Cs2LiFeCl6 [Fm-3m], (110) facet, 7.1 Å film
functional: PBEsol
remark: not the ground state
ionization potential: 6.22 eV

SrBi2O6 [P-31m], Nb substituting for Bi, 16.7% Nb
functional: HSE06
calculated widest gap near the Fermi level: 2.769 eV
calculated gap between filled and empty levels: 2.769 eV
expt.: undoped SrBi2O6 (P-31m): optical gap 2.0 eV (diffuse reflectance)

VHf2Se2S4 [C2/m]
functional: PET-OMat-S (machine-learned potential)
remark: doubtful: it includes the strain energy of another functional's geometry
formation energy: -1.21 eV/atom

BaMgIn2Ga2 [P-3m1]
functional: PBEsol
density of states within about 0.4 eV of the Fermi level: 0.490 states/eV per atom
energy of mixing from BaMgGa4 and BaMgIn4 in the P6/mmm structure: 15.00 meV/atom

MgLaCuGa [F-43m], Pb replacing Mg (PbMg), 1 in 8
functional: r2SCAN
substitution energy: 0.15 eV

antiperovskite Sm3AlC
functional: HSE06
density of states within about 0.4 eV of the Fermi level: 0.510 states/eV per atom
spin polarisation near the Fermi level: -4.03 %
largest spin moment on one atom: 5.012 μB

SrInSn4 [Immm]
functional: r2SCAN
lattice constant a: 4.577 Å
lattice constant b: 7.175 Å
lattice constant c: 10.76 Å

FePSe [P21/c], neutral missing P atom (VP), 48-atom cell
functional: PBEsol
remark: doubtful: the cells may differ in a second way, such as a distortion that only some of them made, so their differences needn't come from the stated change
calculated gap between filled and empty levels: 0.053 eV

SnGeS3 [P21/c], sheet, 2 layers
functional: rev-vdW-DF2
ionization potential: 5.69 eV

Ca2Pd3Zn [R-3m], neutral missing Ca atom (VCa), 24-atom cell
functional: r2SCAN
density of states within about 0.4 eV of the Fermi level: 0.329 states/eV per atom

TiMnRuAl [F-43m], (110) facet, 8.4 Å film
functional: WC
magnetic moment: 0.58 μB/atom

ZrSSe [Pmn21]
functional: rVV10
volume: 25.0 Å³/atom

Nb2Rh2InSb [I-42d]
functional: WC
remark: doubtful: it includes the strain energy of another functional's geometry
formation energy: -0.38 eV/atom

Co5Cu2 [R-3m], (11-20) surface, 3.7 Å film
functional: r²SCAN+rVV10
work function: 4.39 eV

Sc4ZrPd5 [P4/mmm]
functional: MACE-MPA-0 (machine-learned potential)
bulk modulus: 104 GPa

pyrite-type GeN2
functional: HSE06
calculated widest gap near the Fermi level: 3.878 eV
calculated gap between filled and empty levels: 3.878 eV

MgZnHfO4 [Cm]
functional: MACE-MPA-0 (machine-learned potential)
transverse speed of sound in a polycrystal: 2.996 km/s
elastic Debye temperature: 423.2 K

half-Heusler VRuSb [F-43m]
functional: HSE06
remark: doubtful: it includes the strain energy of another functional's geometry
formation energy: -0.44 eV/atom

Sc2FePt, film, in (110) orientation,, about 11 Å thick, with Co for the outermost Fe
functional: PBEsol
density of states within about 0.2 eV of the Fermi level: 0.701 states/eV per atom

In3AlN3P [P3m1], Ga replacing In (GaIn) (next to 4 N), 1 in 12
functional: PBEsol
density of states within about 0.4 eV of the Fermi level: 0.103 states/eV per atom

MgCd2HgS4 [I-42m], Cu replacing Mg (CuMg), 1 in 4
functional: HSE06
calculated gap between filled and empty levels: 0.000 eV

Ba2SrTaO6 [C2/m], (010) facet, 9.1 Å film
functional: LDA
work function: 5.35 eV

La8Sb5Te [I-4], neutral missing Sb atom (VSb) (site 2 of 2), 28-atom cell, from the pure elements
functional: r²SCAN+D3(BJ)
formation energy: 4.30 eV

Ti3ZnAl [Cmcm], (001) surface, 7.8 Å film
functional: HSE12
work function: 3.78 eV

rutile SnO2 [P42/mnm], (101) surface, 10.7 Å film
functional: WC
remark: doubtful: it includes the strain energy of another functional's geometry
surface energy: 1.58 J/m2

CdSnSb2, film, in (110) orientation,, about 14 Å thick
functional: HSE06
calculated smallest direct gap: 0.986 eV

NaFeAlH6 [P312], neutral O in an interstitial position (O_i), 72-atom cell
functional: PBEsol
calculated widest gap near the Fermi level: 0.797 eV
calculated gap between filled and empty levels: 0.000 eV

BeSiSb2 [I-42d], (110) facet, 12.3 Å film
functional: PBEsol
remark: doubtful
work function: 4.68 eV

MgLaRhSi2 [I-4m2], (100) facet, 8.2 Å film
functional: vdW-DF-cx
calculated band gap: 0.00 eV

Sc4ZrAg [P4/mmm], (101) facet, 9.3 Å film
functional: PBEsol
surface energy: 1.50 J/m2

BaSrPt2Te2 [Imm2]
functional: r²SCAN+rVV10
volume: 27.4 Å³/atom

Sc2PdAu [P4/mmm], Zr substituting for Sc, 1 in 16
functional: r2SCAN
lattice constant a: 3.346 Å
lattice constant c: 6.684 Å
mean distance from the doped site to its 14 nearest neighbours: 3.085 Å
change in volume per atom: 0.344 %